Simulation summary

compound & space group & system & functional & remark & result & lab value \\
\hline
GaBNP & P-6m2 & - & HSE06@PBE & - & computed band gap 1.49 eV & - \\
PbGe$_{2}$Te$_{3}$ & P$\bar{3}$m1 & - & PBE & - & E$_{form}$ -0.17 eV atom⁻¹ & - \\
ZnSnS$_{2}$ & Pm & - & PBEsol & without LO-TO splitting & highest-frequency Γ mode without LO–TO splitting 294 cm-1 & - \\
ordered Ga$_{0.2}$Al$_{0.8}$Sb & Imm2 & +2% [010] uniaxial strain & HSE06@PBE & - & computed E$_{g}$^dir 1.611 eV & Ga0.2Al0.8Sb (alloy, F-43m): band gap 1.49 eV (300 K, cast ingot, p-type 8.6e17 to 2.8e18 cm-3, optical) \\
ordered Cs$_{0.5}$Rb$_{0.5}$PbI$_{3}$ & P4/mmm & - & LAK & - & computed E$_{g}$^dir 1.787 eV & - \\
RuSi$_{2}$ & I4/mmm & - & optB86b-vdW & - & mean density of states in a window of roughly ±0.2 eV centred on E$_{F}$ 0.624 states/eV per atom; mean Fermi velocity ⟨v$_{F}$⟩ 4.874 10⁵ m/s & - \\
Ta$_{3}$C$_{2}$Si & P6$_{3}$/mmc & - & SevenNet-l3i5 (machine-learned potential) & - & E$_{form}$ -0.59 eV atom⁻¹ & - \\
Ag$_{2}$In$_{2}$Si & Cm & - & PBEsol & - & cell volume per atom 19.5 Å3/atom & - \\
AuCrSe$_{2}$ & P$\bar{3}$m1 & - & MACE-MPA-0 (machine-learned potential) & - & cell volume per atom 20.4 Å3/atom & - \\
ordered Ga$_{0.25}$Al$_{0.75}$As$_{0.75}$Sb$_{0.25}$ & Cm & shear strain of +1.5% between the [001] and [010] directions & HSE06@PBE & - & computed E$_{g}$^dir 1.701 eV & - \\
AlIn$_{3}$NSb$_{3}$ & R3m & ε$_{biax}$ = +2.4% in the (0001) plane & PBEsol & - & lattice constant a 8.688 angstrom; c-axis length 10.21 angstrom; density 5.605 g cm⁻³; average nearest-neighbor distance 2.341 angstrom; minimum distance from In to its nearest neighbors 2.288 angstrom; largest In–ligand distance in the first coordination shell 2.288 angstrom & - \\
MgCdSSe & Pmm2 & - & PBEsol & - & lattice constant a 4.168 angstrom; cell parameter along the b axis 4.168 angstrom; c-axis length 17.52 angstrom; density 4.054 g cm⁻³; average nearest-neighbor distance 2.519 angstrom; minimum distance from Mg to its nearest neighbors 2.463 angstrom & - \\